Calculated properties

## BiSbSe2Te in P21/m, no. 11, at 3 GPa
PBEsol+D3(BJ) results
V/N: 26.4 A^3/atom

## BaMg3SnN4 in Cm, no. 8
PBEsol results
V/N: 14.6 A^3/atom

## Co2NiZnN in P4/mmm, no. 123
r2SCAN-L results
magnetization M: 0.52 μ_B/atom

## SrIrZnGa in R3m
PBEsol results
incompressibility: 70 GPa

## LaLuS3 in Cmcm
rev-vdW-DF2 results
formation energy: -2.37 eV/atom

## TeSeO6 in R-3, no. 148, uniaxial [0001] strain of +1.2%
r2SCAN results
lowest zone-center optical phonon frequency (negative if imaginary): 229.8 cm^-1
average high-frequency dielectric constant: 5.432
directionally averaged long-wavelength refractive index: 2.331

## NbV2C2 in R-3m, no. 166
HISS results
theoretical electronic band gap: 0.00 eV

## PbSi4O9 in C2, no. 5
PBEsol results
total (electronic + ionic) dielectric constant: 12.9

## Ga3Al2N2Sb3 in R3m, no. 160
PBEsol results
density of states within about 0.2 eV of the Fermi energy: 0.295 states/eV per atom

## SrSnV2O8 in P-3m1, no. 164, -3% equibiaxial strain in (11-20)
r2SCAN+D3(BJ)-ATM results
theoretical electronic band gap: 3.67 eV

## Ge2Sn5Si in Cmm2, -3% biaxial strain in the (001) plane
GFN1-xTB (tight binding) results
remark: doubtful: it relaxed to a cell whose proportions differ from the given one's by over 8%
energy difference ΔE with respect to the unstrained lattice: 12.48 meV per atom
average of the two in-plane principal stresses (tension taken as positive): -2.353 GPa

## CoB in I41/amd, no. 141
HSE06 results
density of states within about 0.2 eV of the Fermi energy: 0.277 states/eV per atom

## Li2LaScTe4 in P2/m, no. 10
r2SCAN+D3(BJ) results
remark: doubtful
conduction-band effective mass: 0.52 m_0

## Na4Br3F in Pm-3m
LDA results
direction-averaged hole mass mh (harmonic mean): 1.236 m_0

## SrMgSb in I4/mmm, no. 139, at 8 GPa
r2SCAN results
V/N: 25.7 A^3/atom

## perovskite Ti3AlN
r2SCAN results
V/N: 13.9 A^3/atom

## Ga4TeSe2S in Pm, no. 6
HSE06+D3(BJ) results
remark: doubtful
conduction-band effective mass: 0.28 m_0

## BaCa2Al in P4/mmm, no. 123, fixed BaCa2Mg cell
HSE06 results
average Fermi velocity: 3.626 10⁵ m/s

## CrSnO2 in P63/mmc, no. 194, +1.5% equibiaxial strain in (11-20)
LDA results
largest on-site spin moment: 3.044 μB

## HfRuNiAl in F-43m, no. 216
mBEEF results
theoretical electronic band gap: 0.00 eV

## Mg2Zr3In3 in C222, no. 21
HSE12s results
density of states within about 0.4 eV of the Fermi energy: 0.675 states/eV per atom

## CaPtGaAl2 in I4mm, no. 107
vdW-DF results
V/N: 20.4 A^3/atom

## B3N2As in I-4m2
r2SCAN results
a: 2.846 angstrom
cell length c: 12.15 angstrom
theoretical density: 4.570 g/cm3
mean nearest-neighbour (NN) spacing: 1.707 angstrom
shortest bond length from N to its first coordination sphere: 1.657 angstrom
distance from nitrogen to the furthest atom in its first coordination sphere: 1.659 angstrom

## CsScS2 in P63/mmc
HSE06 results
remark: without LO-TO splitting
top zone-centre optical mode: 369 cm^-1

## LiInO2 in P3m1, no. 156
WC results
remark: doubtful
direction-averaged hole mass mh (harmonic mean): 1.210 m_0

## Hg3SnSeTe3 in P4/mmm, no. 123
LDA results
lowest zone-center optical phonon frequency (negative if imaginary): 11.18 cm^-1

## cubic perovskite CsYbCl3
HSE06 results
theoretical minimum direct band gap: 3.003 eV

## Ca2La4Sn2ON in I4/mmm, no. 139
PBEsol results
V/N: 24.4 A^3/atom

## ScGe2SbSe5 in Cm, no. 8
PET-OMat-S (machine-learned potential) results
V/N: 25.8 A^3/atom

## Hf2S in P63/mmc, -2.4% biaxial strain in the (10-10) plane
MACE-MPA-0 (machine-learned potential) results
lowest zone-center optical phonon frequency (negative if imaginary): 63.42 cm^-1

## SrZn3Si in I4mm, no. 107
r2SCAN results
remark: doubtful
density of states within about 0.2 eV of the Fermi energy: 0.285 states/eV per atom

## Sc3InN4 in Cmmm, no. 65
PBEsol results
V/N: 11.5 A^3/atom